[r²SCAN] Ti5VCo4 (P4/mmm): resistivity times mean free path along worst axis = 30.6 ×10⁻¹⁶ Ω m², spin polarisation of current = 25 %